Calculated properties

Within LAK on r²SCAN geometries, an O atom (bonded to 2 In and 1 Zn; 3.69 Å from the defect) at an O vacancy (charge 0; the missing O was bonded to 2 In and 1 Ga; nearest metals In at 1.0 Å, In at 2.2 Å, Ga at 2.9 Å, Ga at 3.4 Å and Zn at 3.7 Å) in amorphous InGaZnO4 (cooled at 270 K/ps) (remark: such values missed their lab check; a learned potential made the glass; the structure isn't a minimum in HSE06) is found to have an electric quadrupole coupling constant C_Q of the O-17 nucleus of 5.17 MHz.